Task: estimate the PBEsol ΔSCF on r2SCAN+rVV10 geometries result for a C atom (in C2H7NSi; bonded to 3 H and N; one of 2 alike) of the adsorbed product of the step O-SiH(NMe2)2* + H → O-SiH(NMe2)* + HNMe2 (earlier: SiH(NMe2)3 binds at O-H and loses NMe2 as HNMe2) on α-cristobalite SiO2(101) surface with 4.9 single silanol groups per nm² (surface coverage 0.61 nm⁻²) (remark: not checked against measurements; the product may have lower forms).
Answer: chemical shift ΔE_b of the C 1s core level relative to C with 3 H and one N as bonded neighbours in an isolated HSi(NMe2)3 molecule 0.21 eV